According to DD-r2SCAN + one-dimensional multiphonon theory with HSE06 coupling, interstitial C in monoclinic HfO2 (P21/c) (net spin 0 μB at charge +2 and 1 μB at charge +1) (remark: the host also self-traps holes; depends on where the coupling is taken; such values missed their lab check badly, and real capture can be far faster) has a direct non-radiative multiphonon capture cross-section for holes at 300 K, defect initially in charge state +1 of 2.4e-24 cm².